Calculated properties

- Y6P2Sb3As (Cm): DFT-HSE06 density of electronic states g(E) within roughly 0.4 eV on either side of the Fermi level 0.113 states/eV per atom, mixing enthalpy with respect to P-3m1 Y3PSb2 and P-3m1 Y3PAs2 10.62 meV atom⁻¹